DFT results

According to PET-MAD-S 1.6 (machine-learned potential), the Ba-Sr-Na compound Ba2SrNa in Pmmm (remark: doubtful: it relaxed to a cell whose proportions differ from the given one's by over 8%) has a G_H of 5.55 GPa, a VRH Young's modulus of 13.65 GPa, a ν (Hill average) of 0.229, an aggregate compressional wave velocity V_P of 2.328 km s⁻¹, a speed of sound (shear waves, polycrystal) of 1.380 km s⁻¹ and a θ_D^el of 119.8 K.
According to DFT-PBEsol, Co4Sb3AsS4 in P1 has a G_H of 96.42 GPa, a VRH Young's modulus of 235.5 GPa, a maximum phonon frequency at Γ (simulation cell) of 376.9 1/cm, a formation energy referenced to the Pca21 phases of CoAsS and CoSbS of 17.58 meV/atom, a ν (Hill average) of 0.221 and an aggregate compressional wave velocity V_P of 6.121 km s⁻¹.
According to MACE-MPA-0 (machine-learned potential), Pt5Li in C2/m has a G_H of 68.93 GPa, a VRH Young's modulus of 184.8 GPa, a ν (Hill average) of 0.340, an aggregate compressional wave velocity V_P of 3.971 km s⁻¹, a speed of sound (shear waves, polycrystal) of 1.953 km s⁻¹ and a θ_D^el of 264.5 K.
According to DFT-PBEsol, strontium pyroniobate in C2/m has a G_H of 23.36 GPa, a VRH Young's modulus of 64.15 GPa, a ν (Hill average) of 0.373, an aggregate compressional wave velocity V_P of 5.332 km s⁻¹ and a speed of sound (shear waves, polycrystal) of 2.400 km s⁻¹.